Computed values

La2SbF2Cl in P4mm (on the lattice of La2AsF2Cl) was studied in PET-MAD-S 1.6 (machine-learned potential), where its isotropic shear modulus μ (Hill approximation) equals 30.14 GPa, its modulus of elasticity (Hill average) equals 81.84 GPa, its c11 equals 138.0 GPa, its c12 equals 65.98 GPa, its c13 equals 84.10 GPa and its c33 equals 118.5 GPa.